half-Heusler TiCoSb (F-43m) (+2.4% biaxial strain in the (001) plane, other dimensions held) was studied in DFT (PBEsol), where its static εr equals 33.

Cd₃PbF₈ (Pm3̄m, #221) was studied in DFT (PBE), where its static εr equals 13.

BeTe (F4̄3m, #216) (at 2 GPa) was studied in DFT (PBEsol), where its static εr equals 9.

Within DFT (PBEsol), Mg₃ZnF₈ (Immm, #71) is found to have a static εr of 6.

half-Heusler TiNiGe was studied in DFT (PBEsol), where its static εr equals 28.

Within DFT (PBEsol), SrMg₂Sb₂ (P3̄m1, #164) (on the lattice of SrMg2Bi2) is found to have a static εr of 17.

YGaN₂ (P3m1, #156) was studied in DFT-LDA (remark: doubtful), where its static εr equals 14.

Mg₃ZnSe₄ (P4̄3m, #215) was studied in DFT (PBEsol), where its static εr equals 8.

Within DFT (PBEsol), MgHgS₂ (P4̄m2, #115) (remark: doubtful) is found to have a static εr of 13.

Within DFT (PBEsol), YScN2 (P3m1) is found to have a static εr of 17.

Within DFT-LDA, rock-salt BaS (Fm-3m) (at 1.5 GPa) is found to have a static εr of 14. When BaS (Fm-3m) at ambient pressure is measured, the static permittivity is 11.3.

Lu2VPO8 (I-4m2) was studied in DFT (PBEsol), where its static εr equals 11.

Within DFT (PBEsol), Rb₃KH₄ (Pm3̄m, #221) is found to have a static εr of 9.

Within DFT (PBEsol), wurtzite GaN (P63mc) (-1.6% biaxial strain in the (11-20) plane) is found to have a static εr of 10. When unstrained GaN (P63mc) is measured, the static permittivity is 9 (300 K).

Na4H3Cl (Pm-3m) was studied in DFT (PBE), where its static εr equals 48.

Within DFT (PBEsol), YScIn₂N₄ (R3m, #160) is found to have a static εr of 44.